formula & symmetry & system & functional & remark & result \\
\hline
Ir2Rh & P4/mmm & (110) surface, 7.6 Å film & r2SCAN+SOC & doubtful: it includes the strain energy of another functional's geometry & surface energy 3.0 J/m² \\
TaW$_2$B$_6$ & No. 166 & - & r²SCAN & - & mean atomic volume 9 A^3/atom \\
scandium dioxide & No. 12 & substitutional selenium impurity at the oxygen site (next to 4 Sc), 1 in 16 & MACE-MPA-0+D3(BJ) (machine-learned potential) & - & ΔE$_{sub}$ 6.1 eV \\
TiV$_2$C$_2$ & - & (11$\bar{2}$0) thin film, about 7 Å thick (on the ordered crystal's own axes), with Zr for the outermost Ti & LDA & - & average DOS within approximately ±0.2 eV of the Fermi level 0.771 states/eV per atom; maximum local spin moment 0.000 μB \\
Mo$_3$VTe$_2$Se$_6$ & No. 6 & - & r2SCAN+D3(BJ) & - & formation enthalpy -0.6 eV atom⁻¹ \\
full-Heusler Co$_2$MnGa & - & substitutional vanadium impurity at the cobalt site, 1 in 16 & PBEsol & doubtful & ΔE$_{sub}$ 0.5 eV \\
ordered GaTe0.25Se0.25S0.5 & - & Sb at the Se position (Sb_Se) in a sheet, 1 out of 4 & HSEsol & - & calculated maximum bandgap in the neighbourhood of the Fermi energy 1.373 eV; calculated electronic gap between occupied and empty levels 0.715 eV; net magnetic moment of the simulation cell (spin only) 1 μB; maximum local spin moment 0.252 μB \\
Sc$_3$PtZn$_3$Si$_2$ & No. 157 & - & r²SCAN & - & average DOS within approximately ±0.4 eV of the Fermi level 0.366 states/eV per atom \\
PbSn$_3$Te$_4$ & No. 65 & substitutional antimony impurity at the tellurium site (next to 2 Pb and 4 Sn), 1 in 16 & r2SCAN+SOC & doubtful: it includes the strain energy of another functional's geometry & ΔE$_{sub}$ 0.9 eV \\
HfZr$_3$Al$_2$C$_2$ & No. 156 & neutral carbon self-interstitial, 32-atom cell & HSE06 & - & average DOS within approximately ±0.4 eV of the Fermi level 0.343 states/eV per atom \\
PdPtGe & No. 119 & (100) face, 7.9 Å film & r²SCAN & - & surface energy 1.3 J/m² \\
Ca$_2$Ir$_4$ZnGa$_3$ & No. 115 & substitutional aluminum impurity at the gallium site (5-fold site), 6.67% Al & r²SCAN & - & cell length a 4.197 Å; c-axis lattice parameter 10.23 Å; mean distance between the dopant and its 5 nearest neighbours 2.450 Å; atomic volume change ΔΩ/Ω$_0$ 0.100 % \\
MgAg$_2$SiTe$_3$S & No. 8 & - & PBEsol & - & G$_{VRH}$ 14.50 GPa; Hill Young's modulus E$_H$ 39.62 GPa; Γ-point frequency of the computational cell's topmost phonon branch 437.9 cm⁻¹; mixing energy relative to MgAg$_2$SiTe$_4$ and MgAg$_2$SiS$_4$ in the I$\bar{4}$2m structure 18.41 meV per atom; Poisson's ratio (Hill) 0.366; longitudinal sound velocity v$_l$ (polycrystalline) 3.661 km s⁻¹ \\
Sc$_4$Ir$_2$Rh & No. 166 & - & PET-OMAD-S (machine-learned potential) & - & mean atomic volume 18 A^3/atom \\
ZrS & P4/nmm & Pb substituting for Zr, 1 in 16 & PBEsol & - & ΔE$_{sub}$ 3.5 eV \\
CoNi$_2$Zn & No. 139 & - & PBEsol+SOC & - & net magnetic moment μ 0.6 μ_B/atom \\
Pt$_{12}$InSn$_3$ & No. 123 & substitutional aluminum impurity at the platinum site (site 1 of 5), 1 in 24 & PBEsol & - & average DOS within approximately ±0.4 eV of the Fermi level 0.297 states/eV per atom \\
Ba$_2$TaAs$_3$ & No. 63 & neutral barium vacancy defect, 24-atom cell, from the pure elements & PET-OMat-S (machine-learned potential) & - & E$_f$ 2.3 eV \\
Mg$_6$AuBi$_2$ & No. 189 & - & HISS & - & average DOS within approximately ±0.2 eV of the Fermi level 0.140 states/eV per atom \\
SrMgAu$_5$ & No. 119 & - & r²SCAN & - & average DOS within approximately ±0.4 eV of the Fermi level 0.316 states/eV per atom \\
Mn$_2$CoZn & No. 99 & (110) face, 4.0 Å film & HSE06 & - & calculated electronic band gap 0.0 eV \\
HfPdAgAl & No. 216 & (110) face, 9.1 Å film & PBEsol & - & electron work function 4.2 eV \\
Ag$_2$CuSnTe$_4$ & No. 121 & - & PBEsol & - & average DOS within approximately ±0.4 eV of the Fermi level 0.429 states/eV per atom \\
Ta8W & I4/mmm & neutral Ta vacancy (14-fold site), 27-atom cell, W-rich & HSE06 & doubtful: it includes the strain energy of another functional's geometry & E$_f$ 4.0 eV \\